With r2SCAN+rVV10//rev-vdW-DF2, we obtain for the decomposition of surface-bound Mo(OH)Cl₄ to surface-bound MoOCl₄ and hydrogen adatom on Mo(110) (remark: this method puts whole depositions too far uphill) a reaction energy E_rxn, non-interacting separate adsorbates of -1.10 eV.

With PBE0-D3(BJ) on r2SCAN+rVV10 geometries, we obtain for the reaction La-O + H2O → La-OH + H-O of one molecule with one La-O bond in amorphous phase of La₂Si₂O₇ (one typical site: 2.51 Å bond, attacked La with 7 O neighbors, leaving O with 1 Si and 2 La neighbors, angles to the bond 97° and 136°) (remark: the same calculation in r2SCAN+rVV10 missed its lab check on reaction energies; a learned potential made the glass; other bonds change too; the search is unsure in glasses with a metal) a reaction energy ΔE referenced to the isolated molecule and the bare glass, negative if favorable of 0.13 eV.

With r2SCAN+rVV10, we obtain for the reaction SiMe2(nBu)(NMe2) → C8H20NSi* + H* (by C-H scission, with the H going to the surface's N; SiMe2(nBu)(NMe2) = butyl(dimethylamino)dimethylsilane) on bare TiN(100) slab (A = 1.16 nm² per cell) (remark: not checked against measurements) a reaction energy with the products still adsorbed, referenced to the separated reactants of -0.71 eV.

With optB88-vdW//rev-vdW-DF2, we obtain for the reaction C2H2* → CHC* + H* on Si-terminated TiSi(210) (axes b < c < a) (remark: not checked against measurements) a reaction energy E_rxn, non-interacting separate adsorbates of 0.61 eV.

With r2SCAN+rVV10, we obtain for the reaction O-[C3H9Si]* + Ru(EtCp)(dmpd) → O-Ru(EtCp)* + [C3H9Si]dmpd (Ru(EtCp)(dmpd) = (2,4-dimethylpentadienyl)(ethylcyclopentadienyl)ruthenium) at a full inhibitor layer of (dimethylamino)trimethylsilane (bound by SiMe3(NMe2) + H* → SiC3H9* + C2H7N; 2.8 per nm²), less one molecule per cell, on a-SiO₂ with a surface OH coverage of 4.1 per nm² (A = 1.45 nm² per cell) (remark: not checked against measurements; one patch of a glass that a learned potential made; the separated products may be too high; the slab has a lower form) a net reaction energy with reactants and products at infinite separation of 2.96 eV.

Calculations on the decomposition of surface-bound CH₂C(O)O to surface-bound CHC(O)O and hydrogen adatom on Ru(10-11) with r2SCAN+rVV10//rev-vdW-DF2 (remark: not checked against measurements) yield a reaction energy E_rxn, non-interacting separate adsorbates of 0.12 eV.

With optB88-vdW//r2SCAN+rVV10, we obtain for the reaction Hf(OtBu)4 → Hf(OtBu)3* + OtBu* (Hf(OtBu)4 = tetrakis(tert-butoxo)hafnium) at a full inhibitor layer of 3-hexyne (bound by hexyne → C6H9* + ½ H2; 2.7 per nm²) on bare Cu(111) (1.48 nm² cell) (remark: not checked against measurements) a reaction energy with the products still adsorbed, referenced to the separated reactants of 2.49 eV.

Calculations on the etch step *RhBr2 + *Br → RhBr3(g) (the Rh is an adatom, and takes Br from the terrace) on Rh(111) whose terrace holds 1.0 Br atoms per nm² (surface area of 0.99 nm² per cell) with RPBE//r2SCAN+rVV10 (remark: not checked against measurements; its electronic state is in doubt; r2SCAN+rVV10's magnetism here may be an artefact; the product is barely a minimum) yield a reaction energy to the adsorbed products, before desorption of 0.26 eV.

With rev-vdW-DF2, we obtain for the surface dissociation step SiCl₂N(CH₃)₂* + * → SiClN(CH₃)₂* + Cl* on Co/Si-terminated CoSi(100) (remark: not checked against measurements) a reaction energy E_rxn, non-interacting separate adsorbates of 0.26 eV.

With RPBE//rev-vdW-DF2, we obtain for the NbBr₅ + SiH₃ → NbBr₄ + SiH₃Br reaction with all species adsorbed on Si-terminated NbSi₂(10-12) (remark: this method puts whole depositions too far uphill) a reaction energy E_rxn, non-interacting separate adsorbates of -0.36 eV.

Calculations on the reaction HfCp2Me2 → Hf(C5H5)2Me* + Me* (HfCp2Me2 = bis(cyclopentadienyl)dimethylhafnium) on hydroxylated monoclinic ZrO2(-111), with 4.5 bridging OH per nm² (1.33 nm² cell) with ωB97M-V//r2SCAN+rVV10 (remark: not checked against measurements) yield an E(adsorbed products) − E(separated reactants), with the surface annealed of -1.40 eV.

Calculations on the reaction Hf(NMe2)4 → Hf(NMe2)3* + NMe2* (Hf(NMe2)4 = tetrakis(dimethylamido)hafnium) at a full inhibitor layer of ethanethiol (bound by EtSH → C2H5S* + ½ H2; 6.1 per nm²), less one molecule per cell, on bare tungsten(110) (A = 1.48 nm² per cell) with r2SCAN+rVV10 (remark: not checked against measurements) yield a reaction energy with the products still adsorbed, referenced to the separated reactants of 0.58 eV.

With RPBE//rev-vdW-DF2, we obtain for splitting of chemisorbed AlCl₃F into adsorbed AlCl₂F and a chlorine adatom on Al-terminated Al₃Ti(110) (remark: this method puts whole depositions too far uphill) a reaction energy E_rxn, non-interacting separate adsorbates of -0.41 eV.

With RPBE//rev-vdW-DF2, we obtain for the dissociation of adsorbed cyclo[CH(SiI)CHCHCHCH] into adsorbed Cp and SiI on the Ni-terminated (100) surface of δ-Ni₂Si (lattice parameters b < a < c) (remark: not checked against measurements; a bond is so stretched that an adsorbate may be little more than its pieces) a reaction energy E_rxn, non-interacting separate adsorbates of 0.00 eV.

Calculations on the reaction Hf-O + CH3OH → Hf-OCH3 + H-O of one molecule with one Hf-O bond in amorphous phase of HfO₂ (lowest among the bonds of this kind examined) with r2SCAN+rVV10 (remark: this method missed its lab check on reaction energies; a learned potential made the glass; the search is unsure in glasses with a metal; the attacked bond doesn't fully break) yield a reaction energy ΔE referenced to the isolated molecule and the bare glass, negative if favorable of -0.39 eV.

With RPBE//rev-vdW-DF2, we obtain for the reaction Ti(C6H6)2* → Ti(cyclo[CCHCHCHCHCH])(C6H6)* + H* on Si-terminated C49-TiSi2(021) (axes a < c < b) (remark: this method puts whole depositions too far uphill) a reaction energy E_rxn, non-interacting separate adsorbates of -0.73 eV.

Calculations on the reaction SiH2(g) → SiH2* (addition to dangling bonds; the Si atom bridges the two sites) at the two atoms of one dimer (bare Si and bare Si) on 2×1-reconstructed clean Si(001) (A = 2.36 nm² per surface cell) with RPBE//r2SCAN+rVV10 (remark: not checked against measurements; a structure isn't fully relaxed) yield a reaction energy relative to the separated reactants of -2.97 eV.

Calculations on the reaction CH2CC(O)CCHCHC* → CHCC(O)CCHCHC* + H* on Ir(111) with r2SCAN+rVV10//rev-vdW-DF2 (remark: not checked against measurements) yield a reaction energy E_rxn, non-interacting separate adsorbates of -0.28 eV.

Calculations on the reaction NiCp2* → Ni(cyclo[CCHCHCHCH])(Cp)* + H* on Si-terminated NiSi2(111) with RPBE//rev-vdW-DF2 (remark: this method puts whole depositions too far uphill) yield a reaction energy E_rxn, non-interacting separate adsorbates of -0.49 eV.

With ωB97M-V//r2SCAN+rVV10 with a CCSD(T) cluster correction, we obtain for the reaction SiH2(g) + H* → SiH3* (insertion in a surface bond) at a surface Ge atom next to Ge on hydrogen-terminated Si(001)-2×1 surface (A = 2.36 nm² per surface cell) (remark: not checked against measurements; a structure isn't fully relaxed) a reaction energy relative to the separated reactants of -2.88 eV.

With optB88-vdW//rev-vdW-DF2, we obtain for the reaction Ru(acac)2(CO)2* → Ru(acac)2(CO)* + CO* on Al-terminated RuAl(100) (acac: acetylacetonate) (remark: this method puts whole depositions too far uphill) a reaction energy E_rxn, non-interacting separate adsorbates of -1.14 eV.

Calculations on dissociation of adsorbed SiClI₃ into SiClI₂* and I* on Si-terminated t-MoSi₂(112) (tetragonal) with optB88-vdW//rev-vdW-DF2 (remark: not checked against measurements; an adsorbate has partly split) yield a reaction energy E_rxn, non-interacting separate adsorbates of -0.34 eV.